rev-vdW-DF2 predicts that a substitutional Pt impurity at a lattice site 4.4 Å beneath the (10-11) surface of Ru has a Pt height above the topmost atoms of the clean surface of -4.36 Å, a Pt offset from the lattice site of 0.01 Å, a Pt–Ru nearest-neighbour distance of 2.67 Å, a Bader charge on Pt of -0.49 e and a maximum displacement of the host atoms of 0.06 Å.